{"compound": "AgBiK₂", "space_group": "Cmcm, #63", "method": "r2SCAN+rVV10", "hole mass in the heaviest direction [mₑ]": 2.00, "holes' distance to the next band at their edge [eV]": 0.39, "electrons' least distance to the next band, among the states near their edge [eV]": 0.13, "holes' least distance to the next band, among the states near their edge [eV]": 0.20, "mean mass of the heavier carrier [mₑ]": 1.86, "contrast between the electrons' and the holes' directions": 1.8}
{"compound": "Tl3SbS4", "space_group": "P-1", "method": "r2SCAN+rVV10", "hole mass in the heaviest direction [mₑ]": 3.80, "holes' distance to the next band at their edge [eV]": 0.40, "electrons' least distance to the next band, among the states near their edge [eV]": 0.20, "holes' least distance to the next band, among the states near their edge [eV]": 0.12, "greatest mass of either carrier in any direction [mₑ]": 3.80}
{"compound": "GaHgI₆Sc", "space_group": "P312, #149", "method": "r2SCAN+rVV10", "hole mass in the heaviest direction [mₑ]": 1.32, "holes' distance to the next band at their edge [eV]": 0.73, "electrons' least distance to the next band, among the states near their edge [eV]": 0.84, "holes' least distance to the next band, among the states near their edge [eV]": 0.53, "greatest mass of either carrier in any direction [mₑ]": 1.32, "greater of the two carriers' density-of-states masses [mₑ]": 2.32}
{"compound": "K₂PbSb₂Sn", "space_group": "P3m1, #156", "method": "r2SCAN+rVV10", "hole mass in the heaviest direction [mₑ]": 0.62, "holes' distance to the next band at their edge [eV]": 0.52, "electrons' least distance to the next band, among the states near their edge [eV]": 0.36, "holes' least distance to the next band, among the states near their edge [eV]": 0.34, "mean mass of the heavier carrier [mₑ]": 0.33, "contrast between the electrons' and the holes' directions": 7.3}
{"compound": "Al₂O₇Rb₂Sb₂", "space_group": "P-3m1, #164", "method": "r²SCAN", "hole mass in the heaviest direction [mₑ]": 7.67, "holes' distance to the next band at their edge [eV]": 0.39, "electrons' least distance to the next band, among the states near their edge [eV]": 1.28, "holes' least distance to the next band, among the states near their edge [eV]": 0.06}
{"compound": "In₂S₃SeTl₂", "space_group": "P-3m1, #164", "method": "r2SCAN+rVV10", "hole mass in the heaviest direction [mₑ]": 2.09, "holes' distance to the next band at their edge [eV]": 0.59, "electrons' least distance to the next band, among the states near their edge [eV]": 0.00, "holes' least distance to the next band, among the states near their edge [eV]": 0.30, "limited density-of-states mass of the electrons [mₑ]": 0.86}
{"compound": "AsMnNa", "space_group": "P4/nmm, #129", "method": "r2SCAN+rVV10", "hole mass in the heaviest direction [mₑ]": 10.55, "holes' distance to the next band at their edge [eV]": 0.00, "electrons' least distance to the next band, among the states near their edge [eV]": 0.00, "holes' least distance to the next band, among the states near their edge [eV]": 0.00}
{"compound": "AsIMg₂", "space_group": "P-3m1, #164", "method": "r2SCAN+rVV10", "hole mass in the heaviest direction [mₑ]": 1.592, "holes' distance to the next band at their edge [eV]": 0.00, "limited density-of-states mass of the electrons [mₑ]": 0.96}
{"compound": "CuI₆LiTe", "space_group": "R3, #146", "method": "r2SCAN+rVV10", "hole mass in the heaviest direction [mₑ]": 35.89, "density-of-states mass of the holes [mₑ]": 4.97, "holes' distance to the next band at their edge [eV]": 0.00, "holes' least distance to the next band, among the states near their edge [eV]": 0.00, "mean hole mass within the layers [mₑ]": 1.38}
{"compound": "BiBr₆InRb₂", "space_group": "P-1, #2", "method": "r2SCAN+rVV10", "hole mass in the heaviest direction [mₑ]": 0.31, "holes' distance to the next band at their edge [eV]": 2.38, "electrons' least distance to the next band, among the states near their edge [eV]": 0.11, "holes' least distance to the next band, among the states near their edge [eV]": 2.22, "mean mass of the heavier carrier [mₑ]": 0.30}
{"compound": "rock-salt PbSe", "space_group": "Fm-3m", "method": "r2SCAN+rVV10", "hole mass in the heaviest direction [mₑ]": 0.15, "holes' distance to the next band at their edge [eV]": 1.58, "electrons' least distance to the next band, among the states near their edge [eV]": 1.28, "holes' least distance to the next band, among the states near their edge [eV]": 1.49, "distance from the electrons' edge to the other spin's [eV]": 0.00, "distance from the holes' edge to the other spin's [eV]": 0.00, "observed": "hole mass 0.34 m_e (halite)"}
{"compound": "Cs2AgAlI6", "space_group": "Fm-3m", "method": "r2SCAN+rVV10", "hole mass in the heaviest direction [mₑ]": 1.22, "holes' distance to the next band at their edge [eV]": 0.00, "electrons' least distance to the next band, among the states near their edge [eV]": 3.95, "holes' least distance to the next band, among the states near their edge [eV]": 0.00}